Calculated properties

With r2SCAN+rVV10, we obtain for monoclinic Bi7N8O32Ru (space group P2) a formation energy with respect to competing phases of 67 meV/atom.

With DFT (r2SCAN), we obtain for rhombohedral Al7Ga2 (space group R-3m) a formation energy with respect to competing phases of 23 meV/atom and a density of states at the Fermi energy of 0.35 per eV per atom.

With r2SCAN+U, we obtain for monoclinic Mg12Ni23O36V (space group Cm) a formation energy with respect to competing phases of 20 meV/atom.

Calculations on triclinic BeCa15O20Zn4 (space group P1) with r2SCANh yield a formation energy with respect to competing phases of 103 meV/atom.